[r²SCAN] hcp-Ru STGB (101̄2)[12̄10] with Si solute, substituting for Ru 2.9 Å from the boundary plane, one solute atom per 0.69 nm² (remark: this method missed its lab check): ΔE_seg (bulk Ru substitutional reference, negative = exothermic segregation) = -0.31 eV